ZrSrSi2O7 in C2 (cell parameters taken from SrZrGe2O7) was studied in DFT (PBEsol) (remark: without LO-TO splitting), where its maximum zone-center phonon frequency (no LO-TO splitting) equals 888 cm⁻¹.
Within TM, AlInS2 in R-3m is found to have an enthalpy of formation of -0.81 eV/atom.
Within MACE-MPA-0 (machine-learned potential), PbAuNaSe2 in P2/c is found to have a shear modulus (VRH average) of 9.06 GPa, a modulus of elasticity (Hill average) of 23.90 GPa, a Poisson's ratio from the Hill-averaged bulk and shear moduli of 0.319, an isotropic aggregate VP of 2.234 km/s, a vt (polycrystal) of 1.152 km/s and a Debye temperature (elastic) of 125.8 K.
Si6GeC5 in P31m (+1.5% shear strain between [1-100] and [0001]) was studied in DFT-LDA, where its strain energy equals 0.999 meV/atom and its shearing stress equals 1.866 GPa.
ordered KTlSe0.5S1.5 in Fmm2 was studied in DFT (PBEsol), where its enthalpy of formation equals -0.64 eV/atom.
SnMo3S6Te2 in P3m1 was studied in r2SCAN+D3(BJ), where its volume equals 20.7 Å3/atom.
Within DFT (PBEsol), InGa2Al2N5 in R3m is found to have an orientationally averaged effective hole mass (harmonic average) of 0.548 m0.
ordered Ga0.75Al0.25P0.25Sb0.75 in Cm was studied in DFT (r2SCAN) (remark: without LO-TO splitting), where its maximum zone-center phonon frequency (no LO-TO splitting) equals 389 cm⁻¹.